Compound & Space group & Case & Theory & Substitution energy [eV] \\
\hline
Ni6Si4Zr & P-6m2 & Sn substituting for Si (Sn_Si) (6-fold site), 1 in 12 & PET-MAD-S 1.6 (machine-learned potential) & 1.85 \\